The (11$\bar{2}$0) surface of trigonal Cr1 Mo2 N4 V1 in P$\bar{3}$m1, no. 164 (4.2 Å film) was studied in revPBE (remark: doubtful), where its density of states within about 0.2 eV of the Fermi level equals 0.613 states/eV per atom. The (10-10) surface of YTaC<sub>2</sub> in R-3m (3.8 Å thick film) was studied in DFT-LDA, where its density of states within about 0.2 eV of the Fermi level equals 0.685 states/eV per atom.